r²SCAN predicts that V5B2As (No. 140) has an As 4p PDOS per atom integrated over occupied states of 3.7 and a mean energy of the filled arsenic 4p states measured from the Fermi level of -5.09 eV.
r2SCAN+rVV10 predicts that C11H8O3 (No. 15) has a C 2p PDOS per atom integrated over occupied states of 2.7, a normalized first moment of the occupied C 2p projected density of states about the VBM of -5.09 eV, a H 1s PDOS per atom integrated over occupied states of 0.7, a normalized first moment of the occupied H 1s projected density of states about the VBM of -5.91 eV, an O 2p PDOS per atom integrated over occupied states of 4.5 and a normalized first moment of the occupied O 2p projected density of states about the VBM of -4.75 eV.